hydroxylated low-cristobalite SiO2(101) with 4.9 non-geminal silanols per nm², etch step (*O)3SiF + HCl(g) → (*O)2SiClF + *OH (HCl breaking the Si-O back bond), surface area of 1.63 nm² per cell by HSE06-D3(BJ)//r2SCAN+rVV10 (remark: r2SCAN+rVV10 missed its lab check on barriers) -> ΔE‡ relative to the adsorbed state 1.58 eV, transition-state energy relative to the separated reactants 1.09 eV, reverse barrier 0.28 eV